1. platinum diselenide (0001)/zinc-blende boron nitride (110) interface: r2SCAN+rVV10 (remark: this method failed a lab check: work of separation) interfacial work of separation 0.32 J m-2
2. Pnma YF3(010) on Pnma Sb2S3(100): r2SCAN+rVV10 interfacial work of separation 0.29 J m-2, shortest interatomic distance across the interface 2.66 Å, interface dipole 0.49 eV